Simulation summary

a-SiO2 (4.1 OH/nm²), reaction O-H* + Mo(cht)(CO)3 → O-Mo(CO)3(cht·H)* (Mo(cht)(CO)3 = tricarbonyl(cycloheptatriene)molybdenum) at a full inhibitor layer of butylphosphonic acid (bound by BuPO3H2 + OH* → PC4H10O3* + H2O; 3.4 per nm²), less one molecule per cell,, 1.45 nm² cell by r²SCAN+rVV10 (remark: not checked against measurements; one patch of a glass that a learned potential made; the slab has a lower form) → saddle-point energy relative to the isolated reactants 0.59 eV, ΔE‡ (from the adsorbed state) 1.23 eV, transition-state destabilization by the inhibitor (positive if raised), inhibited minus uninhibited surface at their respective best sites 0.54 eV, energy of the adsorbed products relative to the separated reactants 0.48 eV
hydrogenated amorphous silicon carbonitride (SiCN:H) with 39% H (modelled as Si36N22C28H54), reaction Si-CH3 + HBr → Si-Br + CH4 of one molecule with one Si-CH3 bond, lowest found in a search over such bonds by rev-vdW-DF2 on r²SCAN+rVV10 geometries (remark: barely checked against measurements; the glass is a bond-switching model; probably about 0.2 eV too low, to judge by coupled cluster on molecules; a higher saddle may lie on the way) → transition state energy ETS (referenced to the free gas and pristine glass) 0.43 eV
clean TiN(100) surface, reaction [C2H3O2]* + Ru(chd)(CO)3 → [C2H3O2]Ru(chd)(CO)2* + CO (Ru(chd)(CO)3 = tricarbonyl(1,3-cyclohexadiene)ruthenium) at a full inhibitor layer of acetic acid (bound by AcOH → C2H3O2* + ½ H2; 5.6 per nm²), less one molecule per cell,, 1.78 nm² cell by r²SCAN+rVV10 (remark: not checked against measurements; from a constrained structure, not a true saddle; its electronic state is in doubt) → saddle-point energy relative to the isolated reactants 2.19 eV, ΔE‡ (from the adsorbed state) 3.45 eV
bare Mo(110), reaction Mo(NtBu)2(NMe2)2 → Mo(NtBu)2(NMe2)* + NMe2* (Mo(NtBu)2(NMe2)2 = bis(tert-butylimido)bis(dimethylamido)molybdenum) at a full inhibitor layer of butylphosphonic acid (bound by BuPO3H2 → PC4H10O3* + ½ H2; 5.9 per nm²), less one molecule per cell,, 1.54 nm² cell by optB88-vdW//r²SCAN+rVV10 (remark: not checked against measurements; a surface atom is drawn up, over an unknown barrier; its electronic state is in doubt; the inhibitors move aside, over an unknown barrier; the reference layer relaxed to a lower form; the top may be a constrained point on the way into the layer) → saddle-point energy relative to the isolated reactants 7.60 eV, transition-state destabilization by the inhibitor (positive if raised), inhibited minus uninhibited surface at their respective best sites 11.63 eV